Computed values

At the TASK on r²SCAN geometries level, rutile GeO2 (P42/mnm) with W on 2.08% of the Ge sites (7.5×10²⁰ cm⁻³) (periodic array of neutral dopants, at the undoped r2SCAN lattice, site symmetry mmm, no spin-orbit coupling) (remark: not checked against measurements; another form is close in energy, and other methods may prefer it) shows a centroid of the lowest minority-spin W d-derived conduction-band level above the VBM of 5.03 eV, an onset of the lowest minority-spin W d-derived states in the conduction band above the VBM of 4.91 eV, a top of the lowest minority-spin W d level in the conduction band above the valence band edge of 5.15 eV, an occupation of the lowest minority-spin W d level in the conduction band of 0.0 % and a PDOS weight on W of the lowest minority-spin W-d conduction-band level of 56 %.